Q: What does rSCAN give for VMoSi2Ge2 (Aem2) (remark: doubtful: it includes the strain energy of another functional's geometry)?
A: The energy of mixing ΔE_mix (reference states: VMoGe4 and VMoSi4, both in space group Cmme) is 31.61 meV per atom.